Calculated properties

We ran r2SCAN on Zr3As (110) (P4_2/n) and found that its work function φ is 3.15 eV.
When Ag3GeTe4 (001) (I-42m) is calculated with r2SCAN+rVV10, the work function φ is 5.39 eV.